Task: estimate the DFT-HSE06 result for AlAuCu2S4 (#121).
Answer: density of states within about 0.4 eV of the Fermi energy 0.482 states/eV per atom

Q: What does DFT (LDA) give for scheelite-type GeO4Zr?
A: The theoretical largest gap near E_F is 3.851 eV and the theoretical ε(lowest unoccupied) − ε(highest occupied) is 3.851 eV.

Q: What does SG4 give for TaV2Mn3 (P4/mmm)?
A: The density of states within about 0.4 eV of the Fermi energy is 0.504 states/eV per atom.

Task: estimate the DFT-HSE06 result for GaIn2P2Sb (#12).
Answer: theoretical VBM–CBM gap 0.0 eV

Task: estimate the DFT-PBEsol result for a neutral Fe-site vacancy in BaFeSi3 (#107) (simulation box of 25 atoms).
Answer: density of states within about 0.4 eV of the Fermi energy 0.585 states/eV per atom

Task: estimate the PET-MAD-S 1.6 (machine-learned potential) result for ZrInAl2 (I-4m2).
Answer: bulk modulus B 93 GPa

Q: What does BLYP give for Sr8RuIrO12 (R-3)?
A: The net magnetization is 0.1 Bohr magnetons per atom.

Task: estimate the PET-OMat-S (machine-learned potential) result for a Pb-on-Al substitution (site 2 of 3) in Al3As8Ga5 (#160) (substitution level 1/9).
Answer: energy of substitution 1.8 eV

Task: estimate the DFT (LDA) result for a Cl-on-Te substitution (site 4 of 4) in Hg3S4Te4Zn5 (#6) (substitution level 1/8) (remark: doubtful: it includes the strain energy of another functional's geometry).
Answer: energy of substitution 0.0 eV

Task: estimate the HISS result for a (100)-cut slab of Hf2Mg3N6Ti (about 13 Å thick, orientation given in the ordered crystal's axes, with manganese in place of the outermost magnesium).
Answer: largest local spin magnetic moment μ_spin 4.211 μ_B

Task: estimate the r2SCAN+D3(BJ) result for a sheet of Ni5AsTe2 (I4/mmm) (3 layers).
Answer: mean nearest-neighbour distance 2.462 angstrom, thickness between the outermost atoms 25.23 angstrom and mean spacing of neighbouring layers 9.338 angstrom

Task: estimate the DFT-r2SCAN result for KBiS2 (P-3m1).
Answer: cell length a 4.096 angstrom, c 7.591 angstrom, ρ 4.701 g/cm³, mean nearest-neighbour distance 2.948 angstrom and shortest interatomic distance 2.854 angstrom